* monoclinic AlZr6N3 (space group P21/m, no. 11): DFT-r2SCAN density 6.33 g/cm³, energy above competing phases 94 meV/atom, cohesive energy 6.47 eV/atom, states at Fermi level 0.56 per eV per atom
* (010) orthorhombic CaPtCd2 surface (space group Cmcm, no. 63): DFT-r2SCAN work function 3.0 eV
* CsErFeSe3 (space group Cmcm), (110) surface: DFT-r2SCAN surface energy 0.4 J/m²
* scheelite-type SrMoO4: DFT-r2SCAN depth of the self-trapped hole's level 1.79 eV, hole self-trapping energy 0.532 eV
* orthorhombic Ba3MoN4 (space group Pbca, no. 61): DFT-r2SCAN elongation of the equilibrium shape 1.23, flatness of the equilibrium shape 1.211, share of the equilibrium shape on its main form of face 54 %, mean surface energy of the equilibrium shape 0.63 J/m², formation energy of a 5 nm particle -0.965 eV per atom
* Fe3(PO4)2(OH)3 (space group Pbcn): r2SCAN+U largest atomic moment 4.01 μB, magnetisation 0.00 T, lead of parallel spins over the best other order -54 meV per magnetic atom
* Cu8Al15VO32 (space group C2/m): r2SCAN+U bulk modulus 203 GPa
* Fe5Al (space group C2/m), interstitial H: DFT-r2SCAN binding energy of one added H atom -0.05 eV, volume that one added H atom takes up 3.0 Å³, change of the cell's net moment with one H atom added 0.10 μB, net moment lost on adding one H atom -0.10 μB
* (013) orthorhombic TbAl4 surface (space group Imma, no. 74): DFT-r2SCAN work function 4.0 eV
* orthorhombic RbSnBr3 (space group Pnma, no. 62): derived from HSE06, and from the study of self-trapping (r2SCAN+rVV10, with the carrier's self-interaction removed) calculated band gap less the depth of the self-trapped hole's level 1.42 eV
* Sr3Al3N5 (space group P-1), neutral Al vacancy, Al-rich: DFT-r2SCAN formation energy 7.1 eV
* rhombohedral Ca2Mn3O8 (space group R-3m, no. 166): DFT-r2SCAN elongation of the equilibrium shape 1, flatness of the equilibrium shape 1.09, mean surface energy of the equilibrium shape 1.244 J/m², formation energy of a 5 nm particle -2.369 eV per atom, sphericity of the equilibrium shape 0.95
* (010) orthorhombic Fe5Ni3 surface (space group Cmmm, no. 65): DFT-r2SCAN surface energy 2.5 J/m²
* (30-31) hexagonal CaGe3O4 surface (space group P-62c, no. 190): DFT-r2SCAN surface energy 0.6 J/m²
* (111) orthorhombic GdCo2Ni2B surface (space group Cmmm, no. 65): DFT-r2SCAN work function 3.7 eV
* monazite TbPO4: DFT-r2SCAN density 6.16 g/cm³, energy above competing phases 29 meV/atom
* HfSiO4 (space group I41/amd), (100) surface: r2SCAN+rVV10 ionization energy 7.8 eV
* tetragonal ordered AgIn0.5Ga0.5Te2 (space group I-4, no. 82): DFT-r2SCAN electronic permittivity by r2SCAN 9.87
* orthorhombic Mn2FeB2 (space group Cmmm, no. 65): DFT-r2SCAN mean surface energy of the equilibrium shape 2.64 J/m², share of the equilibrium shape on its main form of face 41 %, flatness of the equilibrium shape 1.008, elongation of the equilibrium shape 1.01, sphericity of the equilibrium shape 0.94, formation energy of a 5 nm particle -0.118 eV per atom
* orthorhombic LaY15Si16 (space group Cmm2, no. 35): DFT-r2SCAN magnetic moment 0.0 μB per atom
* orthorhombic ordered GaSb0.25P0.75 (space group Amm2, no. 38): r2SCAN+rVV10 shear modulus 49 GPa, Young's modulus 122 GPa
* monoclinic CuMg2V2O8 (space group P21/c, no. 14): r2SCAN+U (remark: the magnetic order is undecided) magnetic moment 0.1 μB per atom
* Al5Sb3Te3 (space group P2221): the study of doping limits (r2SCAN+rVV10, against HSE06's band edges) p-type doping limit above the valence-band top 0.24 eV, n-type doping limit below the conduction-band bottom 0.10 eV, lower doping limit 0.10 eV
* (114) tetragonal GaGe2Sb surface (space group I-42d, no. 122): r2SCAN+rVV10 surface energy 0.9 J/m²
* DyMg2Cu9 (space group P63/mmc): DFT-r2SCAN shear modulus 47 GPa, Young's modulus 125 GPa
* tetragonal Cu2MgSnTe4 (space group I-42m, no. 121): r2SCAN with spin-orbit coupling split-off energy of the valence edge in r2SCAN 0.474 eV, spin splitting at the valence edge in r2SCAN 14 meV, linear coefficient of the valence edge's spin splitting in r2SCAN 0.26 eV Å, share of Rashba's pattern in the valence edge's spins in r2SCAN 0.00 %, share of the valence edge's spins on one axis in r2SCAN 50 %
* tetragonal La6Pb3N2 (space group I4/mmm, no. 139): DFT-r2SCAN bulk modulus 55 GPa
* Ni8Zn (space group I4/mmm): r2SCAN+rVV10 volume 11 Å³ per atom
* rhombohedral Al31WO48 (space group R3, no. 146): DFT-r2SCAN density 4.31 g/cm³, energy above competing phases 43 meV/atom, cohesive energy 6.42 eV/atom
* (10-10) hexagonal Pd7B3 surface (space group P63mc, no. 186): DFT-r2SCAN adsorption energy of whole H2O in r2SCAN -0.51 eV
* orthorhombic Cu3PSe2S2 (space group Pmn21, no. 31), substitutional boron on the phosphorus site (BP): the study of a defect (r2SCAN, along one configuration coordinate) width of the defect's emission band at half its height, at 300 K 0.10 eV
* tetragonal RbYS4 (space group P4/nbm, no. 125): r2SCAN+rVV10 magnetic moment 0.0 μB per atom